Simulation summary

Within HSE, B8P2As2Bi3Sb [Pm] is found to have an energy of mixing ΔE_mix (reference states: B4PAsSb2 and B4PAsBi2, both in space group R3m) of 1.355 meV per atom.